Calculated properties

bare TiN(100), reaction [C4H7O]* + Ru(tmm)(CO)3 → [C4H7O]Ru(tmm)(CO)2* + CO (Ru(tmm)(CO)3 = tricarbonyl(trimethylenemethane)ruthenium) at a full inhibitor layer of butanal (bound by butanal → C4H7O* + ½ H2; 5.6 per nm²), less one molecule per cell,, 1.78 nm² cell
functional: optB88-vdW//r2SCAN+rVV10
remark: not checked against measurements; from a constrained structure, not a true saddle
E_TS relative to the separated reactants: 1.61 eV
surface reaction barrier starting from the adsorbed state: 2.26 eV

Si0.5Ge0.5(100) (2×1) reconstruction with one Cl on each atom of the dimers, etch step (*Ge)(*Si)SiCl2 + Cl(g) → (*Si)SiCl3 + *Ge• (Cl• breaking the Si-Ge back bond, from the Si side; once the site has reacted with 1 Cl2), cell area 1.22 nm²
functional: rev-vdW-DF2//r2SCAN+rVV10
remark: r2SCAN+rVV10 missed its lab check on barriers; includes the strain of a crowded layer; its electronic state is in doubt; one random arrangement of the alloy; semilocal DFT tends to lower or remove radicals' barriers; the saddle covers only a later part of the step; without the halogen atom's spin-orbit coupling
transition state energy with respect to the separated reactants: -1.73 eV

W (110), bare, reaction Mo(NtBu)2(NMe2)2 → Mo(NtBu)(NMe2)2* + NtBu* (Mo(NtBu)2(NMe2)2 = bis(tert-butylimido)bis(dimethylamido)molybdenum) at a full inhibitor layer of (dimethylamino)trimethylsilane (bound by SiMe3(NMe2) → SiC5H14N* + ½ H2; 2.0 per nm²), supercell area of 1.48 nm²
functional: r2SCAN+rVV10
remark: not checked against measurements; from a constrained structure, not a true saddle; its electronic state is in doubt; the inhibitors move aside, over an unknown barrier
E_TS relative to the separated reactants: 4.82 eV
surface reaction barrier starting from the adsorbed state: 5.52 eV
transition-state energy difference between the inhibited and uninhibited surfaces (inhibited − uninhibited, each at its best site): 10.00 eV

a-SiO2 with a surface OH coverage of 4.1 per nm², reaction Ru(tmm)(CO)3 → Ru(tmm)(CO)2* + CO (Ru(tmm)(CO)3 = tricarbonyl(trimethylenemethane)ruthenium) at a full inhibitor layer of (3-aminopropyl)triethoxysilane (bound by APTES + H* → SiC7H18NO2* + C2H6O; 1.4 per nm²), supercell area of 1.45 nm²
functional: ωB97M-V//r2SCAN+rVV10
remark: not checked against measurements; from a constrained structure, not a true saddle; one patch of a glass that a learned potential made; the slab has a lower form
E_TS relative to the separated reactants: 1.27 eV
surface reaction barrier starting from the adsorbed state: 1.93 eV
transition-state energy difference between the inhibited and uninhibited surfaces (inhibited − uninhibited, each at its best site): 0.43 eV